formula & space group & theory & result \\
\hline
CoSr$_2$SbO$_6$ & P-1 & r2SCAN+U & density-of-states mass of the electrons 12.44 mₑ; density-of-states mass of the holes 3.64 mₑ; electrons' least distance to the next band, among the states near their edge 0.00 eV; electron mass in the lightest direction 5.92 mₑ; electron mass in the heaviest direction 32.69 mₑ; distance from the electrons' edge to the other spin's 0.00 eV \\
MgSi2O5 & P-1 & r²SCAN & shear modulus 40 GPa; Young's modulus 97 GPa \\